Computed values

crystal	symmetry	case	functional	remark	result
SiH3CH3(ads) → SiH2CH3(ads) + H(ads) on Si-terminated NbSi2(10-12), CH3O-precovered at 7.8 nm⁻²	-	surface cell area 1.53 nm²	harmonic transition-state theory on r2SCAN+rVV10//rev-vdW-DF2	the same calculation in rev-vdW-DF2 missed its lab check on clean surfaces' barriers; the surface itself rearranges; the layer rearranges into a higher form than its reference, and a lower one may exist; the barrier may be far too high, as the top wasn't joined to the reactant; no saddle, as the path falls straight to the products	log10 of the reaction probability per collision from the gas (300 °C, if the layer doesn't block it) -13.0
4H-SiC	-	silicon–nitrogen defect pair (Si_C–N_C), 4H polytype, charge 0, spin 1/2, on the hexagonal site of C and the quasi-cubic site of C, about Cs symmetry, nucleus: Si with 3 C at 1.87 to 1.90 Å and 1 N at 1.88 Å, 2.78 Å from the atom with the most spin	PBEsol on HSE06 geometries	this charge is never the stable one	net spin on the atom (in its Voronoi cell) 0.079 electrons
adsorbed C2H5 on Mo(110) with preadsorbed I at 5.3 atoms/nm²	-	surface cell area 1.12 nm²	rev-vdW-DF2	-	shortest bond from adsorbate C to surface Mo 2.33 Å; shortest bond from adsorbate H to surface Mo 2.02 Å; longest C-H bond length within the adsorbate 1.16 Å; C-C bond length within the adsorbate 1.53 Å
the reaction Sc(Me-amd)3(g) + SiH4(g) → ScSi(s) + 3 C2H4(g) + 6 HCN(g) + 13/2 H2(g)	-	Me-amd: N,N'-dimethylacetamidinate	rev-vdW-DF2	this method missed its lab check, putting depositions too far uphill	electronic reaction energy 14.44 eV; reaction free energy with each gas at 1 bar (200 °C) 3.65 eV; reaction free energy with each gas at 1 bar (300 °C) 1.76 eV; reaction free energy with each gas at 1 bar (400 °C) -0.14 eV
Ga-Zn-O in the amorphous phase (Ga:Zn at. ratio 5:1)	-	O atom (bonded to 3 Ga; 2.57 Å from the defect) at an O vacancy holding one H (charge -1; as H on metal; the missing O was bonded to 2 Ga and 1 Zn; nearest metals Ga at 1.4 Å, Ga at 1.8 Å, Zn at 2.8 Å, Ga at 3.2 Å and Ga at 3.3 Å)	HSE06 on r2SCAN geometries	such values missed their lab check; a learned potential made the glass; metals trap two of the electrons	quadrupole coupling C_Q of ¹⁷O 6.62 MHz
H3O⁺-assisted cleavage of the Ge–Si bond by HF in water for the Ge(OH)3-SiH3 cluster model of SiGe	-	with 3 extra water molecules treated explicitly, 1 mol L⁻¹ preassembled etchant, via an associative pathway	PBE0-D3(BJ)/SMD//B3LYP-D4	this method missed its lab check; ωB97M-V's barriers for Ge and SiGe are far above those from measured etch rates	Gibbs energy barrier at 25 °C (largest rise from the reactants or any minimum reached first, even off the path) 188.3 kJ/mol; log10 of the Eyring rate per bond in s⁻¹ (25 °C, 1 mol/L of preassociated etchant) -20.2
a free-standing (101) film of 5 cation layers cut from tetragonal (P42/nmc) HfO2	-	indexed on a 3.6 × 3.6 × 5.2 Å cell, with 4 HF taken up on each face per 45 Å² cell	PBEsol on r2SCAN+rVV10 geometries	not checked against measurements; the bare film is only metastable; it may have no barrier to the lower form; only metastable	energy change from the bare film (per HF taken up, negative if favorable) -1.510 eV
1T-HfS2	-	platinum incorporated on the hafnium sublattice	DD-RSH-CAM	-	distance from the Pt atom to its nearest neighbour, S (charge 0) 2.42 Å; displacement of the Pt atom from the lattice site (charge 0) 0.00 Å; distance from the Pt atom to its nearest neighbour, S (charge -1) 2.41 Å; displacement of the Pt atom from the lattice site (charge -1) 0.00 Å; distance from the Pt atom to its nearest neighbour, S (charge -2) 2.38 Å; displacement of the Pt atom from the lattice site (charge -2) 0.06 Å
a-In–Ga–Zn–O with cation ratio In:Ga:Zn = 1:3:6	-	O atom (neighbours Ga at 1.84 Å (which has 4 O), Zn at 1.84 Å (3 O), Ga at 1.87 Å (4 O); 3.2 Å from the defect) at an O vacancy (charge +2; the missing O was bonded to 2 Ga and 1 Zn; nearest metals Ga at 1.8 Å, Zn at 1.9 Å, Ga at 2.7 Å, In at 3.1 Å and Zn at 3.1 Å), smeared by 1 eV, energy axis anchored to the peak position measured for ZnO	LAK with a full core hole on r2SCAN geometries	not checked against measurements; a learned potential made the glass	peak cross-section of the O K-edge absorption (1st of 3 peaks) 0.95 Mb; peak cross-section of the O K-edge absorption (2nd of 3 peaks) 0.91 Mb; peak cross-section of the O K-edge absorption (3rd of 3 peaks) 0.49 Mb
bare RuAl(110)	-	ordered monolayer of the carboxylic acid C8H8O2 (R-COOH → RCOO* + ½ H2, R = benzyl), 3.99 molecules per nm², 2 per cell	rev-vdW-DF2	this kind of calculation missed its lab check; r2SCAN+rVV10's magnetism here may be an artefact; such changes were mostly too negative	change in work function on coating -1.17 eV
single layer of In2O3 adopting an α-In2Se3-type lattice	-	six-coordinated metals, centred central anion, AbCaB sequence, ferroelectric-phase cell	LDA	not checked against measurements	energy relative to the polar form -331.53 meV per 5-atom cell
zinc-blende GaAs	F-43m	N on As's site next to a vacancy of Ga, charge -1, C3v symmetry, local vibrational mode: the 2nd highest of 2	r2SCAN	the ground state's spin is unsure; the cell may be too small	share of the mode's kinetic energy (on the defect's N) 0.54; share of the mode's kinetic energy (on a Ga 1.93 Å from the defect's N, the highest in share of 3 such) 0.13; share of the mode's kinetic energy (on a Ga 1.93 Å from the defect's N, the 2nd highest in share of 3 such) 0.13; share of the mode's kinetic energy (on a Ga 1.93 Å from the defect's N, the 3rd highest in share of 3 such) 0.13; angle of the motion from a ⟨111⟩ direction (for the defect's N) 0 degrees
solid Fe(C10H14N)2 (C10H14N has SMILES c1cc[c-](CN2CCCC2)c1)	-	molecular crystal, space group Pbcn, 4 formula units per primitive cell	rev-vdW-DF2	-	mean Fe-C bond length 2.036 Å; shortest intermolecular N-H contact 2.42 Å; shortest intermolecular C-H contact 2.75 Å; shortest intermolecular H-H contact 2.26 Å
anatase (TiO2)	-	hydrogen–yttrium defect pair (H_i–Y_Ti), charge +1, spin 1/2, about Cs symmetry, nucleus: H with 1 O at 0.97 Å, part of the defect, 4.98 Å from the atom with the most spin	r2SCAN on HSE06 geometries	a lower, rearranged state exists	isotropic ¹H hyperfine coupling a -0.02 MHz; axial ¹H hyperfine coupling b (A∥ = a + 2b) 0.54 MHz; net spin on the atom (in its Voronoi cell) 0.000 electrons
P21/c monoclinic phase of HfO2 with Sc dopants at 6.25% of cation sites and charge-neutralizing O vacancies at 1.56% of sites	-	ε_xx = ε_yy = 0% referred to the polar phase's (111) plane, this phase's own lowest-energy orientation, one SQS realization, Hf30Sc2O63	r2SCAN	not checked against measurements; the monoclinic phase is strongly distorted	energy relative to the polar Pca21 film 22.9 meV per formula unit
Al3O3N (amorphous)	-	reaction Al-O + H2 → Al-H + H-O of one molecule with one Al-O bond, at one 1.78 Å bond picked for a low product, with the attacked Al bonded to 4 O and 1 N, and the leaving O to 3 Al at angles of 131° and 134° to the bond	r2SCAN+rVV10	a learned potential made the glass; other bonds change too; rough, as the saddle's unstable mode wasn't resolved; the attacked bond doesn't fully break	zero-point correction to the transition-state energy (relative to the free gas and the empty glass) 0.22 eV